Computed values

Calculations on gaseous Co(NMe2) (name: (dimethylamido)cobalt) with binary-encounter-Bethe (BEB) theory on G0W0 levels//ωB97X-D3(BJ) (remark: not checked against measurements; a ground state's spin is unsure; spin-contaminated) yield a total electron-impact ionization cross section at 50 eV of 13.0 Å², a total electron-impact ionization cross section at 70 eV of 13.8 Å², a total electron-impact ionization cross section at 100 eV of 13.7 Å², a total electron-impact ionization cross section at 200 eV of 11.4 Å², a total electron-impact ionization cross section at 500 eV of 7.14 Å² and a total electron-impact ionization cross section at 1000 eV of 4.47 Å².
Calculations on a C atom (in C2H6In; bonded to 3 H and In; one of 2 alike) of reacted InMe3 (split into C2H6In (on O) and CH3 (on Al)) on clean surface of Al2O3 in the amorphous phase (θ = 0.90 nm⁻²) with PBEsol ΔSCF on r2SCAN+rVV10 geometries (remark: its lab check passed, but had no case like this; one small patch, and a learned potential made the glass; other products may be lower) yield a core-level C 1s binding energy (from the vacuum level of the adsorbate-free surface, calibrated to one measured line) of 289.44 eV.
With HSE06 ΔSCF on r2SCAN geometries, we obtain for an In atom (neighbours O at 2.12, 2.17, 2.17, 2.20 and 2.36 Å; H at 1.93 Å; nearest metal In at 3.16 Å; 1.93 Å from the defect) at an O vacancy holding two H (charge +2; as one H on metal and a hydroxyl; the missing O was bonded to 3 In and 1 Zn; nearest metals In at 2.1 Å, In at 2.2 Å, Zn at 2.7 Å, In at 2.7 Å and Zn at 2.9 Å) in amorphous phase of In-Ga-Zn-O with 3:1:1 cation stoichiometry (remark: not checked against measurements; a learned potential made the glass; without the cell's charged background, about 0.2 eV higher per unit of positive charge) a core-level In 3d binding-energy shift (relative to its element's mean in the defect-free film) of 0.04 eV.
With PBEsol on HSE06 geometries, we obtain for interstitial H (charge +1; 0.1 Å into the amorphous Al2O3 from the interface; nearest its centre are H at 0.0 Å, O at 1.0 Å and O at 2.1 Å) in a stack of amorphous Al2O3 on β-Ga2O3(-201) (remark: atoms' shifts narrowly missed their lab check; one small model of the interface; the glass has partly ordered) an initial-state O 1s binding-energy shift caused by the defect (one atom 3.5 Å from the defect's centre, the lower in value of 2 sorts there) of 0.33 eV, an initial-state O 1s binding-energy shift caused by the defect (one atom 3.5 Å from the defect's centre, the higher in value of 2 sorts there) of 0.43 eV, an initial-state Al 2p binding-energy shift caused by the defect (one atom 3.5 Å from the defect's centre) of 0.46 eV and an initial-state O 1s binding-energy shift caused by the defect (one atom 3.6 Å from the defect's centre) of 0.43 eV.
With r2SCAN+rVV10, we obtain for a C atom (bonded to H, 2 C and Hf; C-C 1.40 to 1.43 Å, C-Hf 2.50 Å; one of 3 alike) of intact adsorbed Hf(MeCp)2Me(OMe) on clean Ru(0001) (θ = 0.63 nm⁻²) (remark: partly dissociated, with a bond stretched by over 18%; at best metastable, as a reacted form is lower) a bond length C-H of 1.08 Å and a height above the adsorbate-free surface's top heavy atom of 3.1 Å.
Calculations on a free-standing (010) slab of antipolar orthorhombic (Pbca) HfO2 with 6 cation layers (indexing cell 10.0 Å × 5.2 Å × 5.0 Å, O-to-NH substitution density of 2 per 50 Å² per side) with PBEsol on r2SCAN+rVV10 geometries (remark: not checked against measurements; sensitive to the arrangement of H) yield a magnitude of the difference between its faces' vacuum levels of 0.00 eV.
With transition-state theory on HSE06-D3(BJ)//r2SCAN+rVV10, we obtain for the reaction OH* + phenol → OPh* + H2O (surface group's replacement) on hydroxylated (001) surface of anatase TiO2, bearing 4.7 terminal OH groups per square nanometre (surface supercell of 1.28 nm²) (remark: not checked against measurements) a log10 of the rate constant of crossing the barrier in s⁻¹ (from the adsorbed state, 400 °C) of 7.2.
Calculations on an O-site vacancy complexed with H at an interstitial site (V(O)–H(i)) in alpha-quartz SiO2 (total magnetization (μB): 0 for q = +1, 1 for q = 0) with r²SCAN (remark: one charge is never the lowest (negative U); this method missed its lab check) yield a transition level above valence band (+1/0) of 4.28 eV and a transition level below conduction band (+1/0) of 2.32 eV.
With ωB97X-D3(BJ), we obtain for the RuO(NH2)F3···NH3 precursor complex on the gas-phase protolysis pathway to RuO(NH2)2F2 + HF (singlet spin state) a H-F distance (bond that the reaction forms) of 2.47 Å and a H-F Mayer bond order (bond that the reaction forms) of 0.00.
With HSE06//r2SCAN+rVV10, we obtain for a single Sn atom adsorbed on the pristine β-Si3N4(0001) surface (remark: the same calculation in r2SCAN+rVV10 missed its lab check on barriers; the surface is metastable, as it has a lower form) a hopping diffusion barrier in the easiest direction of 0.959 eV.
With rev-vdW-DF2, we obtain for a bilayer of GaSe-type GaInS2 (S-In-Ga-S from the bottom) on GaSe in AbbA BccB stacking (stacking sequence read from the bottom up, capital letters denote anions, lattice-matched by strain) (remark: not checked against measurements; sensitive to the choice of valence shells) an interlayer spacing between the facing atomic planes of 3.098 Å.
Calculations on solid C16H48SeSi8 (SMILES C[Si](C)(C)[Si]1([Si](C)(C)C)[Se][Si]([Si](C)(C)C)([Si](C)(C)C)[Si](C)(C)[Si]1(C)C) (molecular crystal, space group P2/c, 2 formula units per primitive cell) with rev-vdW-DF2 yield a density of 1.158 g/cm³ and a lattice constant along the unique axis of 8.552 Å.